DFT-HSE06 run on AlSi3C3N (R3m) finished: mean atomic volume = 10.3 Å³/atom
r2SCAN+U run on V4Ta2O9 (P-1) finished: G = 77 GPa, Young's modulus = 201 GPa
DFT-r2SCAN run on Ga12HgCs4Sb6P4 (R-3) finished: r2SCAN phonon thermal conductivity in the a direction at room temperature from Boltzmann transport theory = 1.28 W/(m K), lattice thermal cond. κ_latt ∥ b (T = 300 K, r2SCAN, Boltzmann eq.) = 1.28 W/(m K), κph ∥ c (300 K, BTE, r2SCAN) = 1.35 W/(m K), thermal-conductivity-weighted median phonon mean free path at room temperature from r2SCAN BTE calculations = 101.4 nm, isotopically pure average lattice thermal conductivity at room temperature (r2SCAN, BTE) = 1.31 W/(m K), four-phonon scattering rate of heat-carrying phonons normalized to their total rate at room temperature (Boltzmann equation, r2SCAN functional) = 7.0 %
DFT-r2SCAN run on ScLiSe2 (I41/amd), nonmagnetic calculation finished: mean atomic volume = 20.5 Å³/atom